Computed values

At the DFT-PBEsol level, orthorhombic HfZrCoNi (Amm2) (+2% biaxial strain in (001), no Poisson relaxation) shows an electronic DOS in a window of about ±0.2 eV centered on the Fermi energy of 0.800 states/eV per atom, a ⟨vF⟩ of 3.075 10⁵ m/s, a total energy per atom referenced to zero strain of 11.91 meV atom⁻¹ and an avg. in-plane stress (+ = tension) of 5.860 GPa.

At the DFT-HSE06 level, tetragonal SnCdS₂ (P4/mmm) shows an electronic DOS in a window of about ±0.2 eV centered on the Fermi energy of 0.116 states/eV per atom.